Simulation summary

r2SCAN on HSE06 geometries gives a boron–hafnium defect pair (B_Al–Hf_Al) in aluminum nitride (charge 0, spin 1/2, about C1 symmetry, nucleus: N with 4 Al at 1.89 to 1.92 Å, 3.54 Å from the atom with the most spin) a ¹⁴N quadrupole coupling constant e²qQ/h of 0.34 MHz and a net unpaired spin inside the atomic Voronoi polyhedron of 0.050 electrons.